{"compound": "Cd3Zn3S2Te4", "space_group": "P3m1", "system": "+1.12% shear strain between [1-100] and [0001]", "method": "Stillinger-Weber (force field)", "lowest zone-centre optic mode frequency (negative when imaginary) [1/cm]": 30.51}
{"compound": "Ni2Sn3 intermetallic", "space_group": "P-3m1", "system": "on the lattice of Ni2In3", "method": "GGA-PBEsol", "lowest zone-centre optic mode frequency (negative when imaginary) [1/cm]": 68.90, "basal-plane resistivity due to electron-phonon scattering at 300 K [μΩ cm]": 33.57, "phonon resistivity ρph parallel to c at T = 300 K [μΩ cm]": 27.53, "electron-phonon coupling constant λ": 0.764, "conduction-electron mean free path at 300 K [nm]": 3.684}
{"compound": "Tl2MgGeS4", "space_group": "I-42m", "method": "GGA-PBEsol", "lowest zone-centre optic mode frequency (negative when imaginary) [1/cm]": 16.27}
{"compound": "BaAu2P4", "space_group": "Fddd", "system": "+2% biaxial strain in the (010) plane", "method": "r²SCAN", "lowest zone-centre optic mode frequency (negative when imaginary) [1/cm]": 13.30}
{"compound": "NbPtAl2 intermetallic", "space_group": "P4/mmm", "method": "GGA-PBEsol", "lowest zone-centre optic mode frequency (negative when imaginary) [1/cm]": 88.91}
{"compound": "ordered Sn0.5Ge0.25Si0.25", "space_group": "P-4m2", "method": "SOGGA", "lowest zone-centre optic mode frequency (negative when imaginary) [1/cm]": 54.47}
{"compound": "Sb2SnSe5", "space_group": "P1", "method": "PET-OMAD-S+D3(BJ) (machine-learned potential)", "lowest zone-centre optic mode frequency (negative when imaginary) [1/cm]": 34.53}
{"compound": "Y2CuGa intermetallic", "space_group": "Fm-3m", "method": "LDA", "lowest zone-centre optic mode frequency (negative when imaginary) [1/cm]": 71.81}